Computed values

Within SCAN, rock-salt InN in Fm-3m (+1.5% shear strain between [110] and [001]) is found to have a strain energy per atom of 1.123 meV/atom and a shear stress of 1.883 GPa.
Within PBEsol, TiNi4Al in F-43m (-2.4% biaxial strain in the (001) plane, other dimensions held) is found to have an electronic density of states near the Fermi level (within about 0.2 eV) of 0.811 states/eV per atom, a strain energy per atom of 21.96 meV/atom and an average of the two in-plane principal stresses (tension taken as positive) of -12.18 GPa.
Within revTPSS, cubic InScO3 in Pm-3m is found to have a heat of formation of -1.80 eV atom⁻¹.
Within GFN1-xTB (tight binding), CuAu-ordered AlGaAs2 in P-4m2 is found to have a volume per atom of 22.8 A^3/atom.